Computed values

According to DD-RSH-CAM with spin-orbit coupling, RbICl2 in R-3m has a theoretical energy by which the lowest direct gap exceeds the band gap with the DD-RSH-CAM functional of 0.38 eV.